First-principles data

the reaction SiHCl2* → SiHCl* + Cl* on Co/Si-terminated CoSi2(110); RPBE//rev-vdW-DF2; activation energy from the adsorbed reactant: 0.40 eV
reaction Al(Me-amd)(CH3)* → Al(CH3)* + Me-amd* on Cu(111), Me-amd: N,N'-dimethylacetamidinate; r²SCAN+rVV10//rev-vdW-DF2 (remark: the same calculation in rev-vdW-DF2 missed its lab check); activation energy from the adsorbed reactant: 0.93 eV
the reaction SiCl2I* → SiClI* + Cl* on Si-terminated TiSi(210) (axes b < c < a); r²SCAN+rVV10//rev-vdW-DF2 (remark: the same calculation in rev-vdW-DF2 missed its lab check); activation energy from the adsorbed reactant: 0.19 eV
splitting of adsorbed Ta(NH<sub>2</sub>)F<sub>5</sub> into adsorbed Ta(NH<sub>2</sub>)F<sub>4</sub> and one fluorine adatom on the nitrogen-terminated (10-11) plane of epsilon-phase TaN; RPBE//rev-vdW-DF2 (remark: a bond is so stretched that an adsorbate may be little more than its pieces; the path may not begin at the reactant's pose; the saddle is mainly another motion than the bond's breaking; the top lies below the separated reactants or products); activation energy from the adsorbed reactant: -0.23 eV
surface reaction H<sub>2</sub>(ads) → 2 H(ads) on Si-terminated MoSi<sub>2</sub>(112) (tetragonal phase); optB88-vdW//rev-vdW-DF2 (remark: the same calculation in rev-vdW-DF2 missed its lab check); activation energy from the adsorbed reactant: 0.76 eV; energy of the activated complex relative to the reactant in the gas phase: 0.69 eV
the reaction CH2NH* → CH2* + NH* on Al/Sc-terminated Al3Sc(111); RPBE//rev-vdW-DF2; activation energy from the adsorbed reactant: 1.09 eV; energy of the activated complex relative to the reactant in the gas phase: -0.22 eV
reaction RuO(Cp)* → Ru(Cp)* + O* on Ru(0001); RPBE//rev-vdW-DF2; activation energy from the adsorbed reactant: 0.14 eV
the reaction Ni(CH2CHCH2)2* → Ni(CH2CHCH2)(CH2CHCH)* + H* on Ni(111); optB88-vdW//rev-vdW-DF2 (remark: the same calculation in rev-vdW-DF2 missed its lab check; it probably has a faster way to split); activation energy from the adsorbed reactant: 0.57 eV; energy of the activated complex relative to the reactant in the gas phase: -1.38 eV